Computed values

Rb$_{2}$POF$_{5}$ (space group #107); r2SCAN; electron band mass 0.57 m0
Li$_{7}$NpS$_{6}$ (space group #146); r2SCAN; electron band mass 5.80 m0
RbYSe$_{2}$ (space group #194); r²SCAN+rVV10; electron band mass 0.56 m0
CaI2·2H2O (space group C2/m); r²SCAN+rVV10; electron band mass 0.46 m0